{"formula": "C diffusion along the Σ5 (001) twist grain boundary in bcc Mo", "xc": "GGA-PBEsol", "remark": "the same calculation in r2SCAN missed its lab check", "Q along [310] (formation + migration) [eV]": 1.92, "Q along [-130] (formation + migration) [eV]": 1.92, "activation energy difference relative to bulk diffusion, along the easiest direction [eV]": 0.59, "activation energy in the easiest direction minus the bulk value, plus the segregation energy [eV]": -2.30}
{"formula": "P diffusion along the Σ11 (113)[1-10] symmetric tilt grain boundary in fcc Ir", "xc": "r²SCAN", "remark": "this method missed its lab check", "Q along [1-10] (formation + migration) [eV]": 2.25, "Q along [33-2] (formation + migration) [eV]": 2.66, "activation energy difference relative to bulk diffusion, along the easiest direction [eV]": 0.12, "activation energy in the easiest direction minus the bulk value, plus the segregation energy [eV]": -0.86}
{"formula": "In diffusion along the Σ5 (210)[001] symmetric tilt grain boundary in fcc Rh", "xc": "RPBE", "remark": "the same calculation in r2SCAN missed its lab check", "Q along [001] (formation + migration) [eV]": 2.11, "Q along [1-20] (formation + migration) [eV]": 2.35, "activation energy difference relative to bulk diffusion, along the easiest direction [eV]": -1.06, "activation energy in the easiest direction minus the bulk value, plus the segregation energy [eV]": -1.81}
{"formula": "Cl diffusion within the Σ5 symmetric tilt grain boundary with (210) boundary plane and [001] tilt axis in fcc Ag", "xc": "r²SCAN", "remark": "this method missed its lab check", "Q along [001] (formation + migration) [eV]": 0.58, "Q along [1-20] (formation + migration) [eV]": 0.71}
{"formula": "Mn diffusion along the coincidence interface of Cu(111) with Al-terminated wurtzite AlN(0001)", "case": "periodic interface cell with 13:9 surface cells, 13.9° between the lattices, AlN strain -2.2% × -2.2%", "xc": "RPBE", "remark": "the same calculation in r2SCAN missed its lab check; an idealized interface", "Q along [-101] (formation + migration) [eV]": 1.65, "Q along [1-21] (formation + migration) [eV]": 1.65, "activation energy difference relative to bulk diffusion, along the easiest direction [eV]": 0.00, "activation energy in the easiest direction minus the bulk value, plus the segregation energy [eV]": -0.07}
{"formula": "Zn diffusion in bulk hcp Ru", "xc": "RPBE", "remark": "the same calculation in r2SCAN missed its lab check", "Q (formation + migration) [eV]": 4.40}
{"formula": "Mg atom migration along the coincidence-matched Rh(111)/TiN(111) heterointerface with N-terminated TiN", "case": "periodic interface cell with 16:13 surface cells, 13.9° between the lattices, TiN strain -0.4% × -0.4%", "xc": "RPBE", "remark": "the same calculation in r2SCAN missed its lab check; an idealized interface", "Q along [-101] (formation + migration) [eV]": 2.03, "Q along [1-21] (formation + migration) [eV]": 2.03, "activation energy difference relative to bulk diffusion, along the easiest direction [eV]": -1.28, "activation energy in the easiest direction minus the bulk value, plus the segregation energy [eV]": -2.33}
{"formula": "S transport along the coincidence interface of Rh(111) with SiO2(0001) (α-quartz, O-terminated)", "case": "periodic interface cell with 13:4 surface cells, 13.9° between the lattices, SiO2 strain -1.5% × -1.5%", "xc": "r²SCAN", "remark": "this method missed its lab check; an idealized interface", "Q along [-101] (formation + migration) [eV]": 1.63, "Q along [1-21] (formation + migration) [eV]": 1.63, "activation energy difference relative to bulk diffusion, along the easiest direction [eV]": -0.55, "activation energy in the easiest direction minus the bulk value, plus the segregation energy [eV]": -2.50}
{"formula": "diffusion of O along a Σ9 (114)[1-10] symmetrical tilt grain boundary in body-centred cubic Nb", "xc": "RPBE", "remark": "the same calculation in r2SCAN missed its lab check", "Q along [1-10] (formation + migration) [eV]": 0.91, "Q along [22-1] (formation + migration) [eV]": 1.03, "activation energy difference relative to bulk diffusion, along the easiest direction [eV]": -0.02, "activation energy in the easiest direction minus the bulk value, plus the segregation energy [eV]": 0.02}
{"formula": "Ru diffusion in bulk Cu", "xc": "rev-vdW-DF2", "remark": "the same calculation in r2SCAN missed its lab check", "Q (formation + migration) [eV]": 2.34}
{"formula": "Ti transport along the Σ5 (001) twist grain boundary in fcc Al", "xc": "r²SCAN", "remark": "this method missed its lab check", "Q along [-130] (formation + migration) [eV]": 1.96}
{"formula": "Cl diffusion along the coherent interface of Rh(111) with Ru(0001)", "case": "1:1 lattice match, 0° rotation, strains of -0.6% and -0.6% in Ru", "xc": "GGA-PBEsol", "remark": "the same calculation in r2SCAN missed its lab check; an idealized interface", "Q along [-101] (formation + migration) [eV]": 3.08, "Q along [1-21] (formation + migration) [eV]": 3.08, "activation energy difference relative to bulk diffusion, along the easiest direction [eV]": -0.09, "activation energy in the easiest direction minus the bulk value, plus the segregation energy [eV]": -0.19}